DFT results

formula; functional; result
Fm-3m AgCl(100) on P63/mmc MoSe2(0001); r2SCAN+rVV10 with HSE06 band edges; "E_v(AgCl) - E_v(MoSe2) -0.404 eV; E_c(AgCl) - E_c(MoSe2) 0.554 eV"
R-3m KLaS2(10-14) on Pnnm In4Te3(010); r2SCAN+rVV10 with HSE06 band edges; "E_v(KLaS2) - E_v(In4Te3) -2.07 eV; E_c(KLaS2) - E_c(In4Te3) 0.908 eV"
LaOF(001)/MoSe2(0001) heterostructure; r2SCAN+rVV10 with HSE06 band edges; "E_v(LaOF) - E_v(MoSe2) -1.14 eV; E_c(LaOF) - E_c(MoSe2) 3.85 eV"
LaNbO4(010)/TiO2(101) (I41/amd) heterostructure; r2SCAN+rVV10 with HSE06 band edges; "E_v(LaNbO4) - E_v(TiO2) -0.297 eV; E_c(LaNbO4) - E_c(TiO2) 1.37 eV"